Calculated properties

the post-reactive complex for NbCl$_{5}$ + Al(C$_{2}$H$_{5}$)$_{3}$ → Nb(C$_{2}$H$_{5}$)Cl$_{4}$ + Al(C$_{2}$H$_{5}$)$_{2}$Cl (ligand exchange, gas phase) (singlet spin state) was studied in ωB97X-D3(BJ), where its ΔS with respect to the free reactants at 298 K and 1 bar equals -188.3 J/(mol K), its Nb–H distance for the extra bond between the two reactants equals 2.37 Å, its bond order (Mayer) of the additional Nb···H bonding interaction between the reactants equals 0.13, its Cl–Al distance for the extra bond between the two reactants equals 2.30 Å, its bond order (Mayer) of the additional Cl···Al bonding interaction between the reactants equals 0.58 and its sum of Hirshfeld atomic charges Σq over the fragment from reactant 1 equals 0.05 e. SiBrCl$_{2}$_ad → SiCl$_{2}$_ad + Br_ad on TiSi$_{2}$(021) (C49 phase, Si termination, axes b > c > a) was studied in rev-vdW-DF2 (remark: not checked against measurements), where its surface reaction energy ΔE, each adsorbate in its own cell equals -0.71 eV. Within PBEsol, PdBi (P63/mmc) is found to have a lattice parameter a of 4.2599 Å and a lattice constant c of 5.6262 Å. Experiment gives it a = 4.23, c = 5.69 Å (sobolevskite). Within transition-state theory on optB88-vdW//r²SCAN+rVV10, the reaction Ru(dmpd)2 → C14H21Ru* + H* (by C-H scission; Ru(dmpd)2 = bis(2,4-dimethylpentadienyl)ruthenium) at a full inhibitor layer of acetic acid (bound by AcOH → C2H3O2* + ½ H2; 7.6 per nm²) on bare Ru(0001) (1.57 nm² cell, gas at 10 Pa) (remark: not checked against measurements; from a constrained structure, not a true saddle; the inhibitors move aside, over an unknown barrier; with estimated vibrations) is found to have an Arrhenius activation energy of the reaction from the adsorbed state at 250 °C of 4.36 eV, a log10 of the first-order rate constant for reaction of the adsorbed species, in s⁻¹, at 250 °C of -29.7 and a log10 of the reaction probability at 250 °C of -43.3. NiSi (Pnma) (MnP-type structure, axes b < a < c, in compression along [100], other stresses relaxed) was studied in r2SCAN, where its strain perpendicular to both the compression axis and [010] at 12% axial shortening equals 1.8 %, its strain perpendicular to both the compression axis and [010] at 12.5% axial shortening equals 2.8 %, its strain perpendicular to both the compression axis and [010] at 12.8% axial shortening equals 4.0 %, its strain perpendicular to both the compression axis and [010] at 13% axial shortening equals 7.5 % and its strain perpendicular to both the compression axis and [010] at 14% axial shortening equals 9.2 %. Phenol adsorbed on methylated amorphous SiO$_{2}$ with 2.8 Si-CH$_{3}$/nm² and 1.4 OH/nm² (model of SiOCH) (1.45 nm² supercell, gas pressure 10 Pa) was studied in transition-state theory on r²SCAN+rVV10 (remark: not checked against measurements; one patch of a glass that a learned potential made; the slab may have a lower form), where its log10 θ$_{eq}$ of the intact molecule at 250 °C, neglecting reactions equals -6.1. Within r²SCAN+rVV10, EtNH2 adsorbed on bare anatase TiO2(101) (molecular adsorption, coverage 0.86 nm⁻²) is found to have an adsorption energy, negative when adsorption is favourable of -1.52 eV. The reaction O-H* + HfCl4 → O-HfCl3* + HCl at a full inhibitor layer of trimethoxy(propyl)silane (bound by Si(nPr)(OMe)3 + H* → SiC5H13O2* + CH4O; 1.6 per nm²) on amorphous Ta$_{2}$O$_{5}$ with 4.7 OH/nm² (1.27 nm² supercell, gas pressure 10 Pa) was studied in transition-state theory on optB88-vdW//r²SCAN+rVV10 (remark: not checked against measurements; one patch of a glass that a learned potential made; the slab has a lower form; with estimated vibrations), where its log10 of the net rate per site in s⁻¹ at 150 °C, for this reaction in the absence of competing ones equals 4.1, its log10 of the net rate per site in s⁻¹ at 250 °C, for this reaction in the absence of competing ones equals 4.1 and its log10 of the net rate per site in s⁻¹ at 350 °C, for this reaction in the absence of competing ones equals 4.1.